Computed values

Task: estimate the ωB97X-D3(BJ) result for gaseous RuS2 (name: ruthenium disulfide) (remark: a ground state's spin is unsure).
Answer: distance from the ruthenium centre to a ligand sulfur atom 2.022 Å and angle subtended at Ru by two S atoms 117 deg